First-principles data

crystal, space group, theory, result
CrLa6Ge2S14, P1, DFT-r2SCAN, single-crystal elastic constant C45 1.4 GPa; single-crystal elastic constant C46 -1.8 GPa; single-crystal elastic constant C56 0.3 GPa
PtZnMgO4, Imma, DFT-r2SCAN, single-crystal elastic constant C11 233 GPa; single-crystal elastic constant C12 95.7 GPa; single-crystal elastic constant C13 119 GPa; single-crystal elastic constant C22 339 GPa; single-crystal elastic constant C23 134 GPa; single-crystal elastic constant C33 215 GPa